Calculations on polar orthorhombic (Pca21) Hf₀.₅Zr₀.₅O₂ with Ge on 3.12% of the cation sites (fully relaxed, single Zr₁₆Hf₁₅GeO₆₄ SQS) with r²SCAN+rVV10 yield an effective coordination number of Ge of 5.7, a mean bond distance of Ge to its bonded neighbours of 1.931 Å, an effective coordination number of Hf of 6.7, a mean bond distance of Hf to its bonded neighbours of 2.129 Å, an effective coordination number of Zr of 6.7 and a mean bond distance of Zr to its bonded neighbours of 2.141 Å. Calculations on polar orthorhombic (Pca21) Hf₀.₅Zr₀.₅O₂ with Ge on 6.25% of the cation sites ((001) film, +1% biaxial strain, one Hf₁₅Zr₁₅Ge₂O₆₄ SQS) with r²SCAN+rVV10 yield an effective coordination number of Ge of 5.5, a mean bond distance of Ge to its bonded neighbours of 1.917 Å, an effective coordination number of Hf of 6.3, a mean bond distance of Hf to its bonded neighbours of 2.121 Å, an effective coordination number of Zr of 6.5 and a mean bond distance of Zr to its bonded neighbours of 2.142 Å. Calculations on polar orthorhombic (Pca21) ZrO₂ with Ge on 6.25% of the cation sites (in-plane lattice fixed to the polar phase's (001) plane at +2% biaxial strain, most stable orientation of this phase, one Zr₃₀Ge₂O₆₄ special quasirandom structure) with r²SCAN+rVV10 yield an effective coordination number of Ge of 5.5, a mean bond distance of Ge to its bonded neighbours of 1.916 Å, an effective coordination number of Zr of 6.3, a mean bond distance of Zr to its bonded neighbours of 2.136 Å, an effective coordination number of O of 3.1 and a mean bond distance of O to its bonded neighbours of 2.117 Å. With r²SCAN+rVV10, we obtain for tetragonal (P42/nmc) Hf0.5Zr0.5O2 with La on 12.5% of the cation sites, Ge on 6.25% of the cation sites and compensating vacancies on 3.12% of the O sites (stress-free, one quasi-random Hf13Zr13La4Ge2O62 cell) (remark: the tetragonal cell is distorted, and is tetragonal only on average; the atoms moved further after the cell was relaxed, which leaves some stress) an effective coordination number of Ge of 4.3, a mean bond distance of Ge to its bonded neighbours of 1.815 Å, an effective coordination number of O of 3.0 and a mean bond distance of O to its bonded neighbours of 2.109 Å. With r²SCAN+rVV10, we obtain for the tetragonal polymorph of Hf₀.₅Zr₀.₅O₂ (P42/nmc) with 6.25% of its cation sites taken by Ge and 6.25% by Ti (fully relaxed, single Hf₁₄Zr₁₄Ge₂Ti₂O₆₄ SQS) an effective coordination number of Ge of 4.0, a mean bond distance of Ge to its bonded neighbours of 1.787 Å, an effective coordination number of Hf of 6.4, a mean bond distance of Hf to its bonded neighbours of 2.125 Å, an effective coordination number of Zr of 6.4 and a mean bond distance of Zr to its bonded neighbours of 2.134 Å. Calculations on germanium-doped tetragonal-phase Hf₀.₅Zr₀.₅O₂ (P42/nmc), doping level 6.25% of cation sites (fully relaxed, single Hf₁₅Zr₁₅Ge₂O₆₄ SQS) with r²SCAN+rVV10 yield an effective coordination number of Ge of 4.0, a mean bond distance of Ge to its bonded neighbours of 1.796 Å, an effective coordination number of Hf of 6.4, a mean bond distance of Hf to its bonded neighbours of 2.128 Å, an effective coordination number of Zr of 6.5 and a mean bond distance of Zr to its bonded neighbours of 2.142 Å. Calculations on a rutile-type TiO₂–GeO₂ superlattice with (101) interfaces (2 + 1 cation planes per period, cell relaxed to zero stress, P21/c) with r²SCAN+rVV10 (remark: not checked against measurements) yield an effective coordination number of Ge of 6, a maximum atomic displacement of Ge relative to its ideal position of 0.00 Å and a maximum atomic displacement of O relative to its ideal position of 0.06 Å. Calculations on Ge-doped monoclinic Hf₀.₅Zr₀.₅O₂ (P21/c) with 3.12% of cation sites doped and uncompensated O vacancies on 3.12% of O sites (fully relaxed, single Zr₁₆Hf₁₅GeO₆₂ SQS) with r²SCAN+rVV10 yield an effective coordination number of Ge of 1.0, a mean bond distance of Ge to its bonded neighbours of 1.907 Å, an effective coordination number of Hf of 6.6, a mean bond distance of Hf to its bonded neighbours of 2.123 Å, an effective coordination number of Zr of 6.5 and a mean bond distance of Zr to its bonded neighbours of 2.135 Å. With r²SCAN+rVV10, we obtain for rutile TiO2 with 1 Ge for Ti in 8 formula units ((101) film clamped to the lattice of RuO2, space group P-1) (remark: not checked against measurements) an effective coordination number of Ge of 6, a maximum atomic displacement of Ge relative to its ideal position of 0.00 Å and a maximum atomic displacement of O relative to its ideal position of 0.08 Å. Calculations on polar orthorhombic (Pca21) ZrO2 with Ge on 3.12% of the cation sites and uncompensated vacancies on 1.56% of the O sites (stress-free, one quasi-random Zr31GeO63 cell) with r²SCAN+rVV10 yield an effective coordination number of Ge of 3.4, a mean bond distance of Ge to its bonded neighbours of 2.015 Å, an effective coordination number of Zr of 6.7, a mean bond distance of Zr to its bonded neighbours of 2.143 Å, an effective coordination number of O of 3.4 and a mean bond distance of O to its bonded neighbours of 2.139 Å.